{"compound": "reaction Ru(CH2CHCH2)2(cod)(g) + 3 H2(g) → Ru(s) + 7 C2H4(g)", "system": "cod: 1,5-cyclooctadiene", "method": "rev-vdW-DF2", "remark": "this method missed its lab check, putting depositions too far uphill", "electronic reaction energy [eV]": 1.89, "reaction free energy with each gas at 1 bar (200 °C) [eV]": -1.32, "reaction free energy with each gas at 1 bar (300 °C) [eV]": -2.01, "reaction free energy with each gas at 1 bar (400 °C) [eV]": -2.67}
{"compound": "reaction Mo((CH3)3CN)2(N(CH3)2)2(g) + 16/3 O3(g) → Mo(s) + 12 CO(g) + 15 H2(g) + 4 NO(g)", "method": "optB88-vdW//rev-vdW-DF2", "remark": "this method missed its lab check, putting depositions too far uphill", "electronic reaction energy [eV]": -7.59, "reaction free energy with each gas at 1 bar (200 °C) [eV]": -27.60, "reaction free energy with each gas at 1 bar (300 °C) [eV]": -31.02, "reaction free energy with each gas at 1 bar (400 °C) [eV]": -34.45}
{"compound": "reaction Ir(acac)3(g) + 21/2 O2(g) → Ir(s) + 9 CO2(g) + 6 CO(g) + 15/2 H2(g) + 3 H2O(g)", "system": "acac: acetylacetonate", "method": "optB88-vdW//rev-vdW-DF2", "remark": "this method missed its lab check, putting depositions too far uphill", "electronic reaction energy [eV]": -34.13, "reaction free energy with each gas at 1 bar (200 °C) [eV]": -44.95, "reaction free energy with each gas at 1 bar (300 °C) [eV]": -46.86, "reaction free energy with each gas at 1 bar (400 °C) [eV]": -48.78}
{"compound": "the reaction RhF6(g) + 2 (CH3)2NNH2(g) → Rh(s) + 2 CH3NCH2(g) + N2(g) + 6 HF(g)", "method": "optB88-vdW//rev-vdW-DF2", "remark": "this method missed its lab check, putting depositions too far uphill", "electronic reaction energy [eV]": -6.05, "reaction free energy with each gas at 1 bar (200 °C) [eV]": -10.72, "reaction free energy with each gas at 1 bar (300 °C) [eV]": -11.60, "reaction free energy with each gas at 1 bar (400 °C) [eV]": -12.49}
{"compound": "the reaction Ni(dmap)2(g) + 2 SiH3Cl(g) → NiSi(s) + 2 CH3N(CH3)CH2C(CH3)O(g) + SiCl2(g) + 4 H2(g)", "system": "dmap: 1-dimethylamino-2-propoxide", "method": "r2SCAN+rVV10//rev-vdW-DF2", "remark": "this method missed its lab check, putting depositions too far uphill", "electronic reaction energy [eV]": 1.91, "reaction free energy with each gas at 1 bar (200 °C) [eV]": -1.54, "reaction free energy with each gas at 1 bar (300 °C) [eV]": -2.16, "reaction free energy with each gas at 1 bar (400 °C) [eV]": -2.79}
{"compound": "reaction 1/2 [CoCl2]2(g) + 3 Si2Cl6(g) → CoSi(s) + 5 SiCl4(g)", "method": "rev-vdW-DF2", "remark": "this method missed its lab check, putting depositions too far uphill", "electronic reaction energy [eV]": -3.66, "reaction free energy with each gas at 1 bar (200 °C) [eV]": -4.22, "reaction free energy with each gas at 1 bar (300 °C) [eV]": -4.31, "reaction free energy with each gas at 1 bar (400 °C) [eV]": -4.40}